Calculated properties

r2SCAN+U predicts that Fe3Mo2F15 in C2/m (remark: the magnetic order is undecided) has a net moment of 0.0 μB per atom.